Computed values

Bi5Al3Cl12 (space group R-3c)
functional: r2SCAN+rVV10
mean phonon frequency (Bi): 71 cm-1
mean phonon frequency (Al): 361 cm-1
mean phonon frequency (Cl): 159 cm-1